DFT results

1. tetragonal SnZn2Te4 (space group I-4): DFT (r2SCAN) conduction-band effective mass 0.37 m₀
2. rhombohedral CrGeF6 (space group R-3): DFT (r2SCAN) (remark: doubtful: this method may have relaxed the cell to another structure than the given one) calculated band gap E_g 1.04 eV
3. monoclinic GeTiO4 (space group Cc), -2% (100) biaxial strain: DFT (r2SCAN) lowest q = 0 optical phonon frequency ν_opt (minus sign if imaginary) 26.69 cm⁻¹
4. GaBP2 (space group P3m1): PET-OMAD-S (machine-learned potential) lowest q = 0 optical phonon frequency ν_opt (minus sign if imaginary) 109.5 cm⁻¹, isotropic average of the lattice thermal conductivity tensor at 300 K 51.40 W/mK, lattice contribution to the thermal conductivity normal to the c axis at 300 K 55.49 W/mK, κ_L along the c axis at 300 K 43.22 W/mK, directionally averaged lattice thermal conductivity at 300 K without isotope scattering 54.53 W/mK